Calculated properties

Compound, System, Theory, Remark, Result
amorphous InGaZnO4 of low density (5.24 g/cm³), "O atom (bonded to 2 In and 1 Ga; 2.01 Å from the defect) at interstitial H (charge +1; as a hydroxyl; nearest metals Ga at 2.4 Å, Zn at 2.4 Å, In at 3.1 Å, Ga at 3.3 Å and Ga at 3.3 Å)", LAK on r²SCAN geometries, such values missed their lab check; a learned potential made the glass, quadrupole coupling C_Q of ¹⁷O 3.96 MHz
"aqueous conversion of [ScF3(H2O)3] (octahedral, singlet) to [ScF3(H2O)4] (capped trigonal prismatic, singlet)", liquid water as the balancing species, ωB97M-V/SMD//B3LYP-D4 with 12 explicit outer waters and a learned potential's vibrations, not checked against measurements; unsure by about 10 kJ/mol, standard Gibbs energy change at 25 °C 46.0 kJ/mol
reactant complex of the gas-phase abstraction Rh(acac)(cod) + OH → Rh(cyclo[CH2CH2CHCHCH2CHCHCH])(acac) + H2O, "doublet; acac: acetylacetonate, cod: 1,5-cyclooctadiene", ωB97X-D3(BJ), -, entropy at 298 K and 1 bar relative to the separated reactants -137.2 J/(mol K); Rh-O distance (additional bond between the two reactants) 1.96 Å; Rh-O Mayer bond order (additional bond between the two reactants) 0.85; total Hirshfeld charge on the first reactant's atoms 0.33 e; net spin population on the first reactant's atoms 0.94
"bare Si(100), with buckled dimers (p(2×2))", "one impact of a neutral 12 eV H atom, incident along the normal, aimed at a point 0.1 Å from the middle of the widest gap between the top atoms, on a line that passes 2.00 Å from Si 1.4 Å below the top and 0.10 Å from Si 2.7 Å below the top, slab at 0 K, depths below the host's highest atom, negative above it", r²SCAN molecular dynamics, "one trajectory, not a mean", kinetic energy of the slab (at 7.9 fs) 1.69 eV; kinetic energy of the slab (at 9.2 fs) 1.72 eV; kinetic energy of the slab (at 12 fs) 1.56 eV; kinetic energy of the slab (at 13.4 fs) 1.45 eV; kinetic energy of the slab (at 14.8 fs) 1.33 eV; kinetic energy of the slab (at 17.7 fs) 1.07 eV